DFT results

Compound  Space group  System  Theory  Remark  Result
1T-platinum disulfide  P-3m1  -  r2SCAN+rVV10  -  Pt root mean square displacement (1D RMSD) at 0 K 0.029 Å; S root mean square displacement (1D RMSD) at 0 K 0.046 Å
CuIn2PS2  I-4m2  electrons  r2SCAN+SOC  The undoped crystal's own electrons and holes change the coefficient by 10 μV/K or more up to 10¹⁸ per cm³ at 600 K and up to 10¹⁹ at 900 K, and the second set's often at heavier doping and lower temperature too. Those values hang on the gap, and on giving electrons and holes the same relaxation time. r2SCAN usually makes a gap too narrow. HSE06 gives these bands a gap of 0.97 eV  absolute Seebeck coefficient S(T = 900 K) at doping level N = 1e+18 cm⁻³ -117 uV/K; absolute Seebeck coefficient S(T = 900 K) at doping level N = 1e+19 cm⁻³ -129 uV/K; absolute Seebeck coefficient S(T = 900 K) at doping level N = 1e+20 cm⁻³ -74 uV/K
tetragonal Rb4Ca3H10  I4/mmm  -  r2SCAN  -  Rb phonon band center 66 1/cm; Ca phonon band center 175 1/cm; H phonon band center 702 1/cm
Ca5SnSe6  C2/m  at 300 K  r2SCAN+rVV10  -  κph 4.5 W/m·K; lattice thermal conductivity κl in the absence of isotopic disorder 4.6 W/m·K; lattice contribution to the thermal conductivity with 100 nm grains 2.9 W/m·K; lattice thermal diffusivity 3.0 mm²/s; isochoric volumetric heat capacity 1.52 MJ/(m³ K); Cv-weighted anharmonic phonon linewidth as % of frequency 1.4
YCuOSe  P4/nmm  electrons  HSE06+SOC  -  absolute Seebeck coefficient S(T = 900 K) at doping level N = 1e+18 cm⁻³ -490 uV/K; absolute Seebeck coefficient S(T = 900 K) at doping level N = 1e+19 cm⁻³ -296 uV/K; absolute Seebeck coefficient S(T = 900 K) at doping level N = 1e+20 cm⁻³ -141 uV/K
triclinic BaSrLaBiO6  P-1  -  r2SCAN  without LO-TO splitting  top zone-centre optical mode 633 1/cm
orthorhombic strontium azide  Fddd  -  r2SCAN  -  Sr root mean square displacement (1D RMSD) at 298 K 0.102 Å; N root mean square displacement (1D RMSD) at 298 K 0.133 Å
Mg2PSe  R3m  at 300 K  r2SCAN  -  κph 2.4 W/m·K; lattice thermal conductivity κl in the absence of isotopic disorder 2.5 W/m·K; lattice contribution to the thermal conductivity with 100 nm grains 2.1 W/m·K; lattice thermal diffusivity 1.3 mm²/s; isochoric volumetric heat capacity 1.93 MJ/(m³ K); Cv-weighted anharmonic phonon linewidth as % of frequency 4.0
monoclinic ZnTeO4  P2/c  -  r2SCAN  -  minimum Te–O interatomic distance 1.85 Å; minimum Zn–O interatomic distance 2.00 Å
Cd4SeS3  R3m  -  HSE06+SOC  -  intrinsic Seebeck coefficient at 900 K -662 uV/K
rhombohedral ZrAl8C7  R-3m  -  r2SCAN  -  mean CLTE (1000 K) 8.3 ×10⁻⁶ K⁻¹; mean CLTE (1300 K) 8.4 ×10⁻⁶ K⁻¹
Y2Se2S  Cmcm  -  r2SCAN  -  strongest IR peak position 160 1/cm; integrated intensity of the strongest infrared absorption band 552 km/mol; total infrared absorption intensity 2239 km/mol; largest ωLO among the polar modes 337 1/cm